Simulation summary

r2SCAN predicts that a Li-for-C substitution in 3C-SiC (q = +1, 2 unpaired spins, Li relaxed into an interstitial-vacancy-like geometry) has a displacement of Li from the lattice site of 1.62 Å.